DFT results

the reaction Ti(CH3CH(CH3)O)4(g) + Al(C2H5)3(g) → TiAl(s) + 2 CH3CH2CH3(g) + 2 CH3CHCH2(g) + C2H4(g) + 4 CO(g) + 11/2 H2(g) was studied in r2SCAN+rVV10//rev-vdW-DF2 (remark: this method missed its lab check, putting depositions too far uphill), where its reaction energy from total electronic energies equals 13.38 eV, its reaction free energy at 200 °C with each gas at 1 bar equals 3.46 eV, its reaction free energy at 300 °C with each gas at 1 bar equals 1.73 eV and its reaction free energy at 400 °C with each gas at 1 bar equals 0.01 eV.
the reactant complex of the gas-phase ligand exchange TaCl5 + AlH(CH3)2 → TaHCl4 + Al(CH3)2Cl (singlet) was studied in ωB97X-D3(BJ), where its aluminum–chlorine distance for the bond that the reaction forms equals 2.25 Å and its Mayer bond order of the Al–Cl bond formed in the reaction equals 0.65.
Within rev-vdW-DF2 with HSE06 band edges, an As-for-N substitution in h-BN (P6₃/mmc) (each chemical potential set to the energy per atom of the pure element) (remark: not converged with the cell's size; not checked against measurements) is found to have a formation energy (EF = Eg/2) of 6.67 eV and a most stable charge state with the Fermi level at midgap of 0.00 e.
Within ωB97M-V//ωB97X-D3(BJ), the gas-phase dissociation CuCp2⁺ (rearranged) → CuCp⁺ + Cp (remark: not checked against measurements) is found to have a dissociation energy D_0 of 3.27 eV.
Within HSE06 on r2SCAN geometries, Co diffusing by the vacancy mechanism in NNb₂ (P3̄1m) (substitutional on the Nb site, paired with V_Nb) (remark: not checked against measurements; a lower path may be missing; a hybrid on so coarse a k-mesh is unreliable in a metal; activation energies built on it missed their lab check) is found to have a migration energy in the (001) plane of 3.03 eV.
A Ga atom (bonded to 5 O; 3.99 Å from the defect) at interstitial H (charge -1; as H on metal; nearest metals Zn at 1.6 Å, In at 2.0 Å, In at 3.3 Å, Ga at 3.4 Å and In at 3.6 Å) in amorphous In-Ga-Zn oxide (In:Ga:Zn = 2:2:1) was studied in LAK on r2SCAN geometries (remark: such values missed their lab check; a learned potential made the glass; usually not the lowest form at this charge; includes a lasting rearrangement of the glass), where its ⁷¹Ga QCC (C_Q) equals -14.7 MHz.
Within RPBE + transition-state theory with r2SCAN vibrations, a Si vacancy in CaSi (Cmcm) (remark: the same calculation in r2SCAN missed its lab check on diffusion in compounds) is found to have a log10(D_defect,c / cm² s⁻¹) at 300 °C of -8.0.
Within HSE06 (partly with r2SCAN force constants) + T-matrix and Boltzmann transport, Se on C's site in 4H-SiC (P63mc) (4H polytype, hexagonal (h) C site, charge +2, no free-carrier scattering, 1e20 defects/cm³, averaged over directions) (remark: the same calculation in r2SCAN missed its lab check on dopants that give free carriers; the defect's scattering is probably a little low) is found to have a phonon thermal conductivity at 300 K with defect-induced force-constant changes but no mass difference of 336 W/m-K.
Within rev-vdW-DF2//r2SCAN+rVV10, AlCl₃ adsorbate on a hydroxylated monoclinic HfO₂(1̄11) surface with terminal and bridging OH coverages of 2.3 and 2.3 per nm², respectively (intact molecule, surface coverage 0.76 nm^-2) (remark: not checked against measurements; counts from the monomer, though the vapour can be largely dimers) is found to have an energy of adsorption, negative when adsorption is favorable of -2.95 eV.
Within r2SCAN+rVV10, the reaction O-H* + SiH2(NHtBu)2 → O-SiH2(NHtBu)* + tBuNH2 (first ligand exchange) on hydroxylated (101) surface of α-cristobalite SiO₂, 4.9 OH nm⁻², all single silanols (1.63 nm² surface cell) (remark: this method missed its lab check on barriers) is found to have a barrier height referenced to the adsorbed state of 0.38 eV, a relative energy of the transition state (zero = separated reactants) of -0.78 eV, an activation energy of the reverse reaction starting from the adsorbed products of 0.92 eV and an overall activation energy, largest rise from any state to a later one, with desorption included of 0.49 eV.
thermal ALD of Al3Ta on Al-terminated Al3Ta(110) from TaCp(CO)4, then AlI3, then H2 (doses: 10 Pa for 2 s then 100 Pa for 10 s then 100 Pa for 10 s, with 5 s purges) was studied in a mean-field microkinetic model on r2SCAN+rVV10//rev-vdW-DF2 (worse than guessing on published processes) (remark: this model missed its lab check; the model has no sink for the precursor's carbon, so any that stays limits growth; no growth of Al3Ta, with solid TaC favoured; that may be false, as this functional puts deposition too far uphill), where its net growth per cycle of aluminum at a deposition temperature of 100 °C equals 0.00 atoms/nm², its net growth per cycle of tantalum at a deposition temperature of 100 °C equals 0.00 atoms/nm², its net growth per cycle of aluminum at a deposition temperature of 200 °C equals 0.00 atoms/nm² and its net growth per cycle of tantalum at a deposition temperature of 200 °C equals 0.00 atoms/nm².
Within DFT (PBEsol), substitutional S in Rh (Fm3̄m) (remark: not checked against measurements) is found to have a formation energy relative to the most stable S site of 0.00 eV.
Within ωB97M-V/SMD//B3LYP-D4, the aqueous cleavage of the Sn-O bond of Sn(OH)3-OIn(OH)2(H2O) (a cluster model of an oxide of In, Ga, Zn or Sn, such as IGZO or ITO) by HF (3 further explicit waters, etchant at 1 mol/L, a path on which the metal first binds the new group) (remark: this method missed its lab check; the metal has fewer neighbors than in many solids, so may react far more easily than its film; the metal may hold too few waters; ωB97M-V's barriers on metals are below measured ones; forms with a further bridge, which can be much lower, were left out) is found to have a Gibbs free energy barrier at 25 °C (largest rise from the reactants or any preceding minimum) of 52.8 kJ/mol and a log10 of the Eyring rate constant per bond (s⁻¹) at 25 °C and 1 M etchant of 3.5.
The reaction [C4H4N]* + MoCl5 → Cl* + [C4H4N]MoCl4* at a full inhibitor layer of pyrrole (bound by pyrrole → C4H4N* + ½ H2; 4.6 per nm²) on clean (110) facet of Mo (1.54 nm² supercell) was studied in rev-vdW-DF2//r2SCAN+rVV10 (remark: not checked against measurements), where its reaction energy to the adsorbed products, relative to the separated reactants equals -1.32 eV.
Within HSE06 on r2SCAN+rVV10 geometries, the polar Pca2₁ phase of HfO₂ with 12.5 cat.% Lu and 12.5 cat.% Nb (σ = 0, Hf₂₄Lu₄Nb₄O₆₄ SQS (one configuration), homogeneous P reversal through P4_2/nmc) is found to have a theoretical band-gap energy (at the transition state) of 4.72 eV.
the V_S–V_S vacancy pair (adjacent sites, same plane) in free-standing puckered ML GeS was studied in hybrid DFT (HSE06) (remark: the same atoms are lower as another defect; such sites, shapes and spins missed their lab check), where its total magnetic moment (spin only) in charge state +2 equals 0.0 Bohr magnetons, its total magnetic moment (spin only) in charge state +1 equals 1 Bohr magnetons, its total magnetic moment (spin only) in charge state 0 equals 0.0 Bohr magnetons and its total magnetic moment (spin only) in charge state -1 equals 1 Bohr magnetons.
Within r2SCAN+rVV10, the intralayer interstitial S_i in unsupported monolayer GaS (remark: the same atoms are lower as another defect; such values missed their lab check) is found to have a (−/2−) CTL above the VBM of 3.35 eV, a (−/2−) CTL below the CBM of -0.54 eV and an absolute (-1/-2) transition level (vacuum level = 0) of -3.15 eV.
Within ωB97M-V//r2SCAN+rVV10, the reaction Al* + F* + SiCl4(g) → AlCl* + SiFCl3(g) at a top Al atom (originally bonded to 4 F and 2 O) on amorphous AlOF (in a rebuilt form of the surface, 1.39 nm² cell) (remark: not checked against measurements; one site of one small amorphous model) is found to have an energy of reaction for ligand uptake of -0.34 eV.
CH₃C(C)C on Ni(111) was studied in rev-vdW-DF2 (remark: this method missed its lab check), where its E_f (vs. CH₄(g), H₂(g)) equals 4.56 eV.
Within RPBE on PBEsol geometries, substitutional Co on the Cu site at the 1/2⟨110⟩ edge dislocation in Cu (Fm3̄m) (b = 1/2⟨110⟩, ξ ∥ ⟨112⟩, (111) glide plane, defect repeated periodically every 8.7 Å along the line) (remark: the same calculation in r2SCAN missed its lab check; only the best place tried, as it's hardly bound or is repelled) is found to have a segregation energy to the dislocation, sign chosen so that positive means attraction of -0.04 eV.
the reaction Ru(C6H6)(chd)(g) + 12 (CH3)2NNH2(g) → Ru(s) + 12 CH3NCH2(g) + 12 HCN(g) + 19 H2(g) (chd: 1,3-cyclohexadiene) was studied in rev-vdW-DF2 (remark: this method missed its lab check, putting depositions too far uphill), where its reaction energy from total electronic energies equals 21.34 eV, its reaction free energy at 200 °C with each gas at 1 bar equals -5.36 eV, its reaction free energy at 300 °C with each gas at 1 bar equals -9.75 eV and its reaction free energy at 400 °C with each gas at 1 bar equals -14.21 eV.
W adatom on a free-standing InSe monolayer containing a single top-layer Se vacancy was studied in rev-vdW-DF2 on r2SCAN+rVV10 geometries (remark: the same calculation in r2SCAN+rVV10 missed its lab check; may not be converged; the highest hop lies on one face, not in the crossing), where its transition-state energy for penetration relative to the free atom equals -2.95 eV and its energy difference between the penetration transition state and an adatom on the pristine sheet, positive if the transition state is higher equals -1.38 eV.
A Zn-for-In substitution in c-In₂O₃ (charge 0, spin 1/2, on the In site with 6 O at a mean 2.19 Å, about C2 symmetry, nucleus: O with 4 In at 2.18 to 2.26 Å, 2.92 Å from the atom with the most spin, mean of 2 alike) was studied in PBEsol on HSE06 geometries (remark: a lower, rearranged state exists), where its isotropic hyperfine parameter a for ¹⁷O equals -0.93 MHz, its anisotropic ¹⁷O hyperfine coupling constant b (A∥ = a + 2b) equals -5.65 MHz, its ¹⁷O nuclear quadrupole coupling e²Qq/h equals 1.94 MHz and its N↑ − N↓ in the atom's Voronoi cell equals 0.034 electrons.
Within RPBE//r2SCAN+rVV10, the reaction Cl* + H* → HCl(g) (recombinative desorption) at the two atoms of one dimer (Si-Cl and Si-H) on otherwise H-covered Si(001)-2×1, with one As atom just under the site (2.36 nm² cell) (remark: not checked against measurements; its electronic state is in doubt) is found to have an overall reaction energy, products separated of 1.64 eV and an energy needed to release the adsorbed product into the gas phase of -0.05 eV.
Within ωB97M-V//ωB97X-D3(BJ), the gas-phase dissociation SiH2F(NsBu2)⁺ → SiH2F⁺ + NsBu2 (remark: not checked against measurements) is found to have a dissociation energy D_0 of 4.19 eV.
supported Co_4 cluster on bare β-phase Si₃N₄(0001) (lowest total energy among the structures sampled, no cluster-surface reaction) was studied in r2SCAN+rVV10 (remark: this method missed its lab check; the surface is metastable, as it has a lower form), where its −E_form per atom of the adsorbed cluster, relative to isolated adatoms (positive = stable) equals -0.03 eV, its energy to remove one atom from the cluster as an isolated adatom equals 0.03 eV, its average binding energy per atom of the supported cluster, free-atom reference (positive = bound) equals 4.56 eV and its fragmentation energy into adsorbed clusters of 2 and 2 atoms equals 0.68 eV.
the intermediate in the aqueous cleavage of the Si-Si bond of Si(OH)3-SiH3 (a cluster model of silicon) by HF with H3O⁺ (3 further explicit waters, etchant at 1 mol/L, its parts already together, associative path; at this point: adduct) was studied in B3LYP-D4/C-PCM, where its internuclear distance of the scissile Si–Si bond to the leaving group equals 2.355 Å, its silicon–fluorine distance in the new bond equals 1.762 Å and its angle between the newly bound group and the leaving group at the reaction center equals 86 °.
perovskite-phase CaTiO₃ with Ga occupying 1 of the Ti sites and F occupying 1 of the O sites in 8 formula units (lowest-energy configuration found, zero stress, space group P1, pseudocubic axes with a ≤ b ≤ c) was studied in DFT-LDA (remark: the same calculation in r2SCAN+rVV10 missed its lab check; functionals disagree on how polar it is; the cell is polar, so this may be a frozen ferroelectric's response), where its soft-mode wavenumber along a equals 152 1/cm, its soft-mode frequency (E ∥ b) equals 113 1/cm, its soft-mode wavenumber along c equals 82 1/cm, its ratio of the soft-mode dielectric strength to the ionic permittivity along a equals 0.18, its soft-mode share of the b-axis lattice permittivity equals 0.47 and its fraction of the c-axis ionic permittivity due to the soft mode equals 0.54.
the dissociation of NbCl₂ into NbCl and Cl in the gas phase was studied in PBE0-D3(BJ)//ωB97X-D3(BJ) (remark: not checked against measurements), where its BDE at 0 K equals 4.95 eV.
Within DFT (PBEsol), rutile TiO₂ with 1 Mg substituting for Ti and 1 Mg interstitial per 16 formula units (stress-free Cm structure, most stable atomic arrangement found, ideal rutile cell setting (a ≤ b)) (remark: the same calculation in PBEsol on the r2SCAN+rVV10 structure missed its lab check; the rutile cell can't hold a distortion that may lower it) is found to have an ion-clamped dielectric constant in the a direction of 6.09, an ε^∞_bb of 6.06 and an optical permittivity ε∞ along c of 7.46.
Within ωB97M-V//ωB97X-D3(BJ), the gas-phase ligand exchange Nb(N(CH3)2)5 + AlH3 → NbH(N(CH3)2)4 + AlH2(N(CH3)2) (remark: not checked against measurements) is found to have an enthalpy change of the reaction at 298 K of -39.7 kJ/mol, a Gibbs free energy of reaction at 100 °C and 1 bar of -58.6 kJ/mol, a Gibbs free energy of reaction at 200 °C and 1 bar of -63.0 kJ/mol, a Gibbs free energy of reaction at 300 °C and 1 bar of -67.2 kJ/mol and a Gibbs free energy of reaction at 400 °C and 1 bar of -71.2 kJ/mol.
the gas-phase dissociation NBr2⁺ → NBr + Br⁺ was studied in ωB97M-V//ωB97X-D3(BJ) (remark: not checked against measurements), where its dissociation energy D_0 equals 3.60 eV.